First-principles data

α-cristobalite SiO₂(101) with 4.9 NH₂ per nm², etch step (*O)2SiF2 + HCl(g) → (*O)SiClF2 + *OH (HCl breaking the Si-O back bond; once the site has reacted with 1 HF), 1.63 nm² surface cell; transition-state theory on r2SCAN+rVV10 (remark: this method missed its lab check on barriers; a proton is already shared or passed in the adsorbed state; the surface is metastable, as it has a lower form); log10 of the rate constant in s⁻¹ for passage from the adsorbed state through the TS at 25 °C: -14.9; log10 of the rate constant in s⁻¹ for passage from the adsorbed state through the TS at 250 °C: -3.2; log10 of the rate constant in s⁻¹ for passage from the adsorbed state through the TS at 600 °C: 3.0
monoclinic HfO2 (P21/c), In on Hf's site next to Zr on Hf's site, charge -1, atom: Zr with 7 O at 2.01 to 2.28 Å, part of the defect; HSE06 ΔSCF on r2SCAN geometries (remark: such values missed their lab check, which had only other elements); Zr 3d core-level shift with respect to Zr_Hf in the 0 charge state: -0.29 eV